Computed values

crystal	space group	system	theory	remark	result
H adatom on Rh(100)	-	-	DFT-PBEsol	the same calculation in r2SCAN+rVV10 missed its lab check on barriers	hopping barrier along the easiest diffusion direction 0.031 eV
rutile TiO₂	P4₂/mnm, #136	Hg atom occupying a Ti lattice site (HgTi), spin-polarized, total moment 0 μB at charge state +2 and 1 μB at charge state +1	HISS	one charge is never the lowest (negative U); depends on the cell's size	offset ΔQ of the potential energy curve minima for charge states +2 and +1 1.66 amu^½ Å; largest single-atom relaxation between charge states +2 and +1 0.13 Å